Simulation summary

Mn incorporated on the Ga sublattice neighboring a native N interstitial in hexagonal gallium mononitride (charge 0, spin 5/2, about C1 symmetry, nucleus: N with 1 N at 1.30 Å, 2 Ga at 1.96 to 1.98 Å and 1 Mn at 2.01 Å, part of the defect, 2.01 Å from the atom with the most spin) was studied in HSE (remark: a state with opposed spins is lower; not HSE06's ground state), where its p-orbital spin population in the atom's PAW sphere equals 0.057 electrons.
Within HSE, Ga incorporated on the Al sublattice neighboring Zn incorporated on the Al sublattice in sapphire (aluminum(III) oxide) (charge +1, spin 1, about C1 symmetry, nucleus: O with 3 Al at 1.87 to 1.96 Å and 1 Zn at 1.92 Å, 2.76 Å from the atom with the most spin) (remark: HSE06, which gave the structure, may spread the hole too far) is found to have a p-orbital spin population in the atom's PAW sphere of 0.148 electrons.
Within HSE, vanadium (V, which isn't a vacancy) on Zr's site in monoclinic ZrO2 (P21/c) (charge +2, spin 1/2, about C1 symmetry, nucleus: O with 1 V at 1.71 Å and 2 Zr at 2.28 to 2.45 Å, 2.6 Å from the atom with the most spin) (remark: a lower, rearranged state exists) is found to have a p-orbital spin population in the atom's PAW sphere of 0.021 electrons.
Al incorporated on the Ga sublattice neighboring Fe incorporated on the Ga sublattice in β-gallium sesquioxide (charge 0, spin 5/2, on the Ga site with 6 O at a mean 2.00 Å and the Ga site with 6 O at a mean 2.00 Å, about C1 symmetry, nucleus: O with 2 Ga at 1.83 to 1.95 Å and 1 Fe at 1.96 Å, 1.96 Å from the atom with the most spin) was studied in HSE, where its p-orbital spin population in the atom's PAW sphere equals 0.106 electrons.
C incorporated on the N sublattice neighboring Ca incorporated on the Al sublattice in wurtzite aluminium nitride (charge -1, spin 1/2, about C3v symmetry, nucleus: N with 4 Al at 1.87 to 1.90 Å, 2.86 Å from the atom with the most spin, mean of 3 alike) was studied in HSE, where its p-orbital spin population in the atom's PAW sphere equals 0.029 electrons.
Cl incorporated on the O sublattice in cubic yttrium sesquioxide (charge 0, spin 1/2, about C1 symmetry, nucleus: O with 4 Y at 2.23 to 2.29 Å, 3.87 Å from the atom with the most spin) was studied in HSE, where its p-orbital spin population in the atom's PAW sphere equals 0.010 electrons.
Within HSE, La incorporated on the Hf sublattice neighboring Y incorporated on the Hf sublattice in ferroelectric orthorhombic hafnium(IV) oxide (charge -1, spin 1/2, about C1 symmetry, nucleus: O with 1 O at 2.12 Å, 3 Hf at 2.18 to 2.23 Å and 1 Y at 2.40 Å, 2.12 Å from the atom with the most spin) (remark: this charge is never the stable one; the electron may be partly the host's own) is found to have a p-orbital spin population in the atom's PAW sphere of 0.308 electrons.
Within HSE, Be incorporated on the B sublattice neighboring a N monovacancy in h-boron nitride (at the measured lattice, charge -1, spin 1/2, about C2v symmetry, nucleus: N with 3 B at 1.46 to 1.52 Å, 1.52 Å from the atom with the most spin, mean of 2 alike) is found to have a p-orbital spin population in the atom's PAW sphere of -0.001 electrons.
Within HSE, Pd incorporated on the Ti sublattice in rutile (titanium(IV) oxide) (charge -2, spin 1, about D2h symmetry, nucleus: O with 2 Ti at 1.86 Å and 1 Pd at 2.10 Å, 2.1 Å from the atom with the most spin, mean of 2 alike) is found to have a p-orbital spin population in the atom's PAW sphere of 0.030 electrons.